Calculated properties

YScCu (101) (P4/nmm, No. 129), 11.1 Å slab by PBEsol -> average DOS within approximately ±0.2 eV of the Fermi level 1.163 states/eV per atom
BeZnTe2 (110) (I-42d, No. 122), 8.3 Å slab by r²SCAN -> electron affinity 3.13 eV
Zr5S2 (P-1, No. 2), neutral vacant Zr site (3-fold site), 28 atoms/cell by HSE12s -> average DOS within approximately ±0.4 eV of the Fermi level 0.587 states/eV per atom
AuAg4 (110) (I4/mmm, No. 139), 4.1 Å slab by HSE06 (remark: doubtful: it includes the strain energy of another functional's geometry) -> surface formation energy 0.89 J m-2
Ti3Co2Ni (C2/c) by MACE-MPA-0 (machine-learned potential) -> heat of formation -0.36 eV per atom
BaO2F (R3m), neutral F vacancy, 32-atom cell, from the pure elements by r²SCAN -> energy of formation 2.16 eV
PdNiZn5 (P4/mmm, No. 123), neutral Ni-on-Zn antisite defect (14-fold site), pure-element reservoirs, 28-atom supercell by PBEsol -> energy of formation -0.24 eV
Ta7MoSi4 (Imma), far pair by PBEsol -> average DOS within approximately ±0.4 eV of the Fermi level 0.631 states/eV per atom, pair interaction energy E_int (negative values indicate attraction) -0.016 eV
K4Bi3SbS4Se4 (Cm, No. 8) by PET-MAD-S 1.6 (machine-learned potential) -> elastic Debye temperature θ_D 207.9 K
TiSi (010) (Cmmm, No. 65), 10.3 Å slab by r²SCAN -> workfunction 3.61 eV
VMo2B2 (101) (P4/mbm, No. 127), 9.6 Å slab by HSE06 (remark: doubtful: it includes the strain energy of another functional's geometry) -> surface formation energy 3.85 J m-2
K4MnBr6 (R-3c, No. 167), neutral vacant K site (8-fold site), 44 atoms/cell by r²SCAN -> mean outward displacement of first-shell atoms from the defect site 0.082 angstrom, maximum displacement of a host atom from its unrelaxed position 0.165 angstrom
Al6P5As (C222), Ge substituting for Al (next to 4 P), 8.33% Ge by LDA -> theoretical maximum gap around the Fermi energy 1.134 eV, theoretical HOMO-LUMO gap 0.000 eV
AgCo2NiF8 (100) (Cmmm, No. 65), 9.9 Å slab by LDA+U (remark: not the ground state) -> largest atomic spin magnetic moment 2.961 μ_B
Pb2CdS2Se (I4/mmm, No. 139), P atom occupying a S lattice site, 10% P doping by LDA -> theoretical HOMO-LUMO gap 0.000 eV
ordered Mg0.25Cd0.375Zn0.375S (Pm, No. 6), neutral Zn-on-Cd antisite defect (site 1 of 3), 32 atoms/cell by HSE06 -> theoretical maximum gap around the Fermi energy 2.902 eV, theoretical HOMO-LUMO gap 2.902 eV